Crystal	Symmetry	System	Theory	Result
NbC	P6_3/mmc	-	DFT (LDA)	D(E) averaged from about 0.2 eV below to about 0.2 eV above E_F 0.464 states/eV per atom; average band velocity magnitude at E_F 5.814 10⁵ m/s
CuO(101) surface	P4_2/mmc	10.1 Å slab	rev-vdW-DF2	D(E) averaged from about 0.2 eV below to about 0.2 eV above E_F 0.566 states/eV per atom
TaWMo	Fmm2	(100) surface, 6.4 Å film	DFT (PBEsol)	D(E) averaged from about 0.2 eV below to about 0.2 eV above E_F 1.338 states/eV per atom
KFe2As2(101) surface	I4/mmm	7.2 Å slab	DFT (PBEsol)	D(E) averaged from about 0.2 eV below to about 0.2 eV above E_F 0.798 states/eV per atom; spin polarization near the Fermi level -54.55 %; highest spin moment of any atom 2.226 Bohr magnetons